| Crystal | Case | Functional | Remark | Initial-state contribution to the defect-induced Ge 2p binding-energy shift ΔEB of an individual atom 3.9 Å from the defect center (algebraically lower of 2 distinct shifts at that distance) [eV] | Defect-induced Ge 2p core-level binding energy shift (initial-state approximation, single atom at 3.9 Å from the defect centre, higher-valued of 2 groups there) [eV] | Initial-state contribution to the defect-induced Si 2p binding-energy shift of an atom 3.9 Å from the defect's center [eV] | Initial-state contribution to the defect-induced Si 2p binding-energy shift of an atom 4.0 Å from the defect's center [eV] | Initial-state contribution to the defect-induced Ge 2p binding-energy shift of an atom 4.4 Å from the defect's center [eV] |
|---|---|---|---|---|---|---|---|---|
| heteroepitaxial Si0.5Ge0.5 on Si(001) constrained to the substrate's in-plane lattice constant | Si vacancy (charge -2; 3.5 Å into the Si0.5Ge0.5 from the interface; nearest its centre are Si at 1.3 Å, Si at 2.1 Å and Ge at 2.1 Å) in a stack | PBEsol on HSE06 geometries | atoms' shifts narrowly missed their lab check; one small model of the interface | -0.55 | -0.46 | -0.55 | -0.54 | -0.35 |